First-principles data

1. orthorhombic BaLaCuSe3 (Pnma, no. 62), Sr dopant on a La site (Sr_La), 1 in 8: HSE06 calculated widest gap near the Fermi level 1.951 eV, calculated gap between filled and empty levels 0.000 eV
2. rhombohedral PtPd2Te6 (R-3, no. 148): HISS calculated band gap 0.0 eV
3. tetragonal V2MoO6 (P42/mnm, no. 136): r2SCAN+rVV10 density of states within about 0.4 eV of the Fermi level 0.627 states/eV per atom
4. rhombohedral Sc4RhInGa2 (R-3m, no. 166), (10-10) slab, 6.8 Å film: r2SCAN work function 3.6 eV
5. rhombohedral Al3B4N6As (R3m, no. 160), P dopant on a N site (P_N) (site 1 of 6), 16.7% P: vdW-DF-cx density of states within about 0.4 eV of the Fermi level 0.045 states/eV per atom
6. rhombohedral Ba6IrPt2 (R-3, no. 148): MS-PBEl density of states within about 0.4 eV of the Fermi level 0.649 states/eV per atom
7. cubic TaMn2Si (Fm-3m, no. 225), neutral Si monovacancy (V_Si), 32-atom cell, from the pure elements: SOGGA (remark: doubtful: it includes the strain energy of another functional's geometry) defect formation energy 6.0 eV
8. tetragonal CaAgCuSi2 (I-4m2, no. 119), (1 0 0) slab, 8.2 Å film: LDA density of states within about 0.2 eV of the Fermi level 0.354 states/eV per atom
9. Hf2Au3Cu, (110)-oriented film, about 7 Å thick, with Hg for the outermost Au: HSE06 calculated band gap 0.0 eV
10. rhombohedral Ti8C4N3O (R-3m, no. 166), B dopant on a C site (B_C) (site 1 of 2), 1 in 8: OFR2 (remark: doubtful: it includes the strain energy of another functional's geometry) substitution energy 1.2 eV
11. BaSr2Au6, (10-10)-oriented film, about 7 Å thick ({11-20} on the underlying hexagonal axes), with Pt for the outermost Au: HSE06 density of states within about 0.2 eV of the Fermi level 0.244 states/eV per atom
12. LuAlO3 (Pnma), (001) surface, 10.2 Å film: HSE06 calculated band gap 5.0 eV
13. rhombohedral HCoO2 (R-3m, no. 166), (10-10) slab, 8.2 Å film: r2SCAN work function 5.9 eV
14. trigonal Ta2W3Mo4 (P-3m1, no. 164), Hf dopant on a Mo site (Hf_Mo) (next to 1 Mo, 3 Ta and 4 W), 1 in 16: r2SCAN substitution energy 0.5 eV
15. alpha-quartz SiO2, Li dopant on a Si site (Li_Si), 16.7% Li: PBEsol net spin moment of the cell 3 μB, largest spin moment on one atom 0.610 μB
16. tetragonal AgAl8 (I4/mmm, no. 139), (1 0 0) slab, 12.8 Å film: HSE06 density of states within about 0.2 eV of the Fermi level 0.375 states/eV per atom